{"compound": "bare TiN(100) surface", "system": "reaction C2H5S* + H2 → C2H6S + H* at a full inhibitor layer of diethyl sulfide (bound by Et2S → C2H5S* + C2H5*; 2.2 per nm²), A = 1.78 nm², P = 10 Pa", "method": "transition-state theory on optB88-vdW//r2SCAN+rVV10", "remark": "r2SCAN+rVV10 missed its lab check on layers' densities and losses", "log₁₀ of the net reaction rate per surface site (s⁻¹) at 150 °C, side reactions ignored": -13.0, "log₁₀ of the net reaction rate per surface site (s⁻¹) at 250 °C, side reactions ignored": -9.2, "log₁₀ of the net reaction rate per surface site (s⁻¹) at 350 °C, side reactions ignored": -6.6, "log₁₀ of the net reaction rate per surface site (s⁻¹) at 450 °C, side reactions ignored": -4.7}
{"compound": "hydroxylated monoclinic ZrO2(-111), with 4.5 bridging OH per nm²", "system": "reaction Zr(NMe2)4 → Zr(NMe2)3* + NMe2* (Zr(NMe2)4 = tetrakis(dimethylamido)zirconium) at a full inhibitor layer of butanethiol (bound by BuSH + OH* → C4H9S* + H2O; 3.0 per nm²), less one molecule per cell,, 1.33 nm² cell, gas at 10 Pa", "method": "transition-state theory on HSE06-D3(BJ)//r2SCAN+rVV10", "remark": "not checked against measurements; a lower path may exist; from a constrained structure, not a true saddle; in the adsorbed product the ligand only bridges to the surface; the product can fall back, so it assumes a further step that takes 1 s; the rate leaves out the wait in a deeper state, so may be far too fast; the top may be a constrained point on the way into the layer; the top of the way in, as none of the reaction's own was located; with estimated vibrations", "log₁₀ of the net reaction rate per surface site (s⁻¹) at 150 °C, side reactions ignored": 2.8, "log₁₀ of the net reaction rate per surface site (s⁻¹) at 250 °C, side reactions ignored": -1.7, "log₁₀ of the net reaction rate per surface site (s⁻¹) at 350 °C, side reactions ignored": -4.8}
{"compound": "amorphous HfO2 with 6.7 OH per nm²", "system": "reaction O-H* + InMe3 → O-InMe2* + CH4 (InMe3 = trimethylindium) at a full inhibitor layer of aniline (bound by aniline + OH* → C6H6N* + H2O; 4.2 per nm²), less one molecule per cell,, 1.19 nm² cell, gas at 10 Pa", "method": "transition-state theory on r2SCAN+rVV10", "remark": "not checked against measurements; one patch of a glass that a learned potential made; with estimated vibrations", "log₁₀ of the net reaction rate per surface site (s⁻¹) at 150 °C, side reactions ignored": 2.7, "log₁₀ of the net reaction rate per surface site (s⁻¹) at 250 °C, side reactions ignored": 1.6, "log₁₀ of the net reaction rate per surface site (s⁻¹) at 350 °C, side reactions ignored": 0.9}
{"compound": "bare Cu(111) surface", "system": "reaction [C4H7O2]* + Ru(EtCp)2 → EtCp* + [C4H7O2]Ru(EtCp)* (Ru(EtCp)2 = bis(ethylcyclopentadienyl)ruthenium) at a full inhibitor layer of butanoic acid (bound by nPrCOOH → C4H7O2* + ½ H2; 6.1 per nm²), less one molecule per cell,, A = 1.48 nm², P = 10 Pa", "method": "transition-state theory on optB88-vdW//r2SCAN+rVV10", "remark": "not checked against measurements; a surface atom is drawn up, over an unknown barrier; from a constrained structure, not a true saddle; the final products' energy is unknown; with estimated vibrations", "log₁₀ of the net reaction rate per surface site (s⁻¹) at 150 °C, side reactions ignored": -57.0, "log₁₀ of the net reaction rate per surface site (s⁻¹) at 250 °C, side reactions ignored": -46.2, "log₁₀ of the net reaction rate per surface site (s⁻¹) at 350 °C, side reactions ignored": -38.9}
{"compound": "bare W(110) surface", "system": "reaction Mo(C6H6)2 → C12H11Mo* + H* (by C-H scission) at a full inhibitor layer of butanethiol (bound by BuSH → C4H9S* + ½ H2; 6.1 per nm²), less one molecule per cell,, A = 1.48 nm², P = 10 Pa", "method": "transition-state theory on r2SCAN+rVV10", "remark": "not checked against measurements; a structure isn't fully relaxed; assumes that the H is carried off; from a constrained structure, not a true saddle; the inhibitors move aside, over an unknown barrier; the reference layer relaxed to a lower form; the top may be a constrained point on the way into the layer; with estimated vibrations", "log₁₀ of the net reaction rate per surface site (s⁻¹) at 150 °C, side reactions ignored": -11.9, "log₁₀ of the net reaction rate per surface site (s⁻¹) at 250 °C, side reactions ignored": -9.7, "log₁₀ of the net reaction rate per surface site (s⁻¹) at 350 °C, side reactions ignored": -8.2}
{"compound": "α-cristobalite SiO2(101) with 4.9 Si-H per nm²", "system": "reaction Ru(PhEt)(Et-chd) → RuC16H22(H)* (in which its Ru-C bond parts, with what it took from the surface in brackets; Ru(PhEt)(Et-chd) = (1-ethyl-1,4-cyclohexadiene)(ethylbenzene)ruthenium), 1.63 nm² cell, gas at 10 Pa", "method": "transition-state theory on optB88-vdW//r2SCAN+rVV10", "remark": "r2SCAN+rVV10 missed its lab check on sticking probabilities; a lower path may exist; the product can fall back, so it assumes a further step that takes 1 s; with estimated vibrations", "log₁₀ of the net reaction rate per surface site (s⁻¹) at 150 °C, side reactions ignored": -9.1, "log₁₀ of the net reaction rate per surface site (s⁻¹) at 250 °C, side reactions ignored": -7.5, "log₁₀ of the net reaction rate per surface site (s⁻¹) at 350 °C, side reactions ignored": -7.7, "log₁₀ of the net reaction rate per surface site (s⁻¹) at 450 °C, side reactions ignored": -8.5}
{"compound": "non-crystalline RuO2 skin on Ru(0001) carrying 3.8 OH groups per nm² (native oxide of ruthenium, modelled)", "system": "reaction O-H* + Mo(NMe2)4 → O-Mo(NMe2)3* + HNMe2 (Mo(NMe2)4 = tetrakis(dimethylamido)molybdenum), A = 1.57 nm², P = 10 Pa", "method": "transition-state theory on r2SCAN+rVV10", "remark": "this method missed its lab check on sticking probabilities; a lower path may exist; includes a change of the surface's moments; includes a rearrangement of the surface; one patch of a glass that a learned potential made", "log₁₀ of the net reaction rate per surface site (s⁻¹) at 150 °C, side reactions ignored": 4.2, "log₁₀ of the net reaction rate per surface site (s⁻¹) at 250 °C, side reactions ignored": 4.1, "log₁₀ of the net reaction rate per surface site (s⁻¹) at 350 °C, side reactions ignored": 4.1, "log₁₀ of the net reaction rate per surface site (s⁻¹) at 450 °C, side reactions ignored": 4.1}
{"compound": "bare TaN(100) (cubic, distorted)", "system": "reaction hexyne → C6H9* + H* (by C-H scission, on the surface's metal atoms; hexyne = 3-hexyne), A = 1.54 nm², P = 10 Pa", "method": "transition-state theory on optB88-vdW//r2SCAN+rVV10", "remark": "r2SCAN+rVV10 missed its lab check on sticking probabilities; a structure isn't fully relaxed; assumes that the H is carried off; its electronic state is in doubt; the ideal slab's distortion is peculiar to this cell", "log₁₀ of the net reaction rate per surface site (s⁻¹) at 150 °C, side reactions ignored": -0.8, "log₁₀ of the net reaction rate per surface site (s⁻¹) at 250 °C, side reactions ignored": 1.6, "log₁₀ of the net reaction rate per surface site (s⁻¹) at 350 °C, side reactions ignored": 3.2, "log₁₀ of the net reaction rate per surface site (s⁻¹) at 450 °C, side reactions ignored": 4.1}
{"compound": "amorphous WO3 with 4.1 OH per nm² (a model of tungsten's native oxide), carrying the product of O-H* + Mo(cht)(CO)3 → O-Mo(CO)3(cht·H)*", "system": "reaction Mo(CO)3(cht·H)* + H2 → MoH(CO)3* + cht·H2, 1.46 nm² cell, gas at 10 Pa", "method": "transition-state theory on optB88-vdW//r2SCAN+rVV10", "remark": "not checked against measurements; a higher saddle may lie on the way; one patch of a glass that a learned potential made; other bonds change too; the precursor's own reaction is doubtful", "log₁₀ of the net reaction rate per surface site (s⁻¹) at 150 °C, side reactions ignored": -11.6, "log₁₀ of the net reaction rate per surface site (s⁻¹) at 250 °C, side reactions ignored": -8.9, "log₁₀ of the net reaction rate per surface site (s⁻¹) at 350 °C, side reactions ignored": -7.1, "log₁₀ of the net reaction rate per surface site (s⁻¹) at 450 °C, side reactions ignored": -5.7}
{"compound": "bare Ru(0001) surface", "system": "reaction Ru(EtCp)2 → C14H17Ru* + H* (by C-H scission; Ru(EtCp)2 = bis(ethylcyclopentadienyl)ruthenium) at a full inhibitor layer of pinacolborane (bound by HBpin → BC6H12O2* + ½ H2; 2.5 per nm²), less one molecule per cell,, A = 1.57 nm², P = 10 Pa", "method": "transition-state theory on optB88-vdW//r2SCAN+rVV10", "remark": "not checked against measurements; a spectator ligand has slipped on or left its metal; an unconfirmed saddle; assumes that the H is carried off; with estimated vibrations", "log₁₀ of the net reaction rate per surface site (s⁻¹) at 150 °C, side reactions ignored": 4.1, "log₁₀ of the net reaction rate per surface site (s⁻¹) at 250 °C, side reactions ignored": 3.5, "log₁₀ of the net reaction rate per surface site (s⁻¹) at 350 °C, side reactions ignored": 2.8}
{"compound": "amorphous TiO2 with 4.1 OH per nm², functionalized through O-H* + Mo(cht)(CO)3 → O-Mo(CO)3(cht·H)*, cht = cycloheptatriene", "system": "reaction Mo(CO)3(cht·H)* + H2 → MoH(CO)3* + cht·H2, A = 1.46 nm², P = 10 Pa", "method": "transition-state theory on ωB97M-V//r2SCAN+rVV10", "remark": "not checked against measurements; one patch of a glass that a learned potential made; with estimated vibrations", "log₁₀ of the net reaction rate per surface site (s⁻¹) at 150 °C, side reactions ignored": -10.0, "log₁₀ of the net reaction rate per surface site (s⁻¹) at 250 °C, side reactions ignored": -7.6, "log₁₀ of the net reaction rate per surface site (s⁻¹) at 350 °C, side reactions ignored": -5.9, "log₁₀ of the net reaction rate per surface site (s⁻¹) at 450 °C, side reactions ignored": -4.8}
{"compound": "bare Co(0001) surface", "system": "reaction MoO2Cl2 → MoO2Cl2* (between the inhibitors) at a full inhibitor layer of butanal (bound by butanal → C4H7O* + ½ H2; 6.1 per nm²), less one molecule per cell,, A = 1.47 nm², P = 10 Pa", "method": "transition-state theory on rev-vdW-DF2//r2SCAN+rVV10", "remark": "not checked against measurements; from a constrained structure, not a true saddle; the inhibitors move aside, over an unknown barrier; the product can fall back, so it assumes a further step that takes 1 s; the reference layer relaxed to a lower form; the top may be a constrained point on the way into the layer; with estimated vibrations", "log₁₀ of the net reaction rate per surface site (s⁻¹) at 250 °C, side reactions ignored": -4.9, "log₁₀ of the net reaction rate per surface site (s⁻¹) at 400 °C, side reactions ignored": -4.4, "log₁₀ of the net reaction rate per surface site (s⁻¹) at 550 °C, side reactions ignored": -5.9}